When Rb3K3OTe2 (Fmm2) is calculated with GGA-PBEsol, the cell volume per atom is 34.7 A^3/atom.